First-principles data

- reaction NH3* → NH2* + H* on Ru(10-15) precovered with 0.6 p-cymene per nm², 1.69 nm² cell, cymene: p-cymene: harmonic transition-state theory on rev-vdW-DF2 (remark: this method missed its lab check on clean surfaces' barriers; the barrier may be too high, as the path starts above the reactants' lowest state; the search may have missed a lower arrangement of the layer; any barrier to entering the layer is left out) log10 of the reactive sticking probability at 300 °C, assuming no blocking by the layer -0.1
- reaction MoH2(EtCp)2* → MoH(EtCp)2* + H* on Mo(110) precovered with 9.1 H per nm², 1.75 nm² cell: harmonic transition-state theory on rev-vdW-DF2 (remark: this method missed its lab check on clean surfaces' barriers; may be too fast, as any rise to the separated fragments isn't counted) log10 of the reactive sticking probability at 300 °C, assuming no blocking by the layer 0.0